Simulation summary

Formula  Space group  Functional  Remark  Mixing enthalpy with respect to R-3 CuVO3 and R-3 CuNbO3 [meV atom⁻¹]
Cu2NbVO6  R3, no. 146  r²SCAN  doubtful: the cell and its end members may not have kept one structure  1.215